When the reaction O-[C4H12NSi]* + HfCp(OMe)3 → O-Hf(C5H5)(OMe)2* + [C4H12NSi]OMe (HfCp(OMe)3 = (cyclopentadienyl)trimethoxohafnium) at a full inhibitor layer of bis(dimethylamino)dimethylsilane (bound by SiMe2(NMe2)2 + H* → SiC4H12N* + C2H7N; 1.7 per nm²), less one molecule per cell, on amorphous HfO₂ film surface with an areal OH density of 6.7/nm² (supercell area 1.19 nm², p_gas = 10 Pa) is calculated with transition-state theory on optB88-vdW//r2SCAN+rVV10 (remark: not checked against measurements; one patch of a glass that a learned potential made; with estimated vibrations), the log10 of the net turnover frequency in s⁻¹ at 150 °C, neglecting competing reactions is -9.1, the log10 of the net turnover frequency in s⁻¹ at 250 °C, neglecting competing reactions is -6.2 and the log10 of the net turnover frequency in s⁻¹ at 350 °C, neglecting competing reactions is -6.4.